Calculated properties

LiLaAg2 (space group P4/mmm), +1.6% uniaxial strain along [110], other dimensions held by LDA (VWN) → density of states N(E) averaged over approximately E$_F$ ± 0.2 eV 0.655 states/eV per atom, mean Fermi velocity ⟨v$_F$⟩ 5.140 10⁵ m/s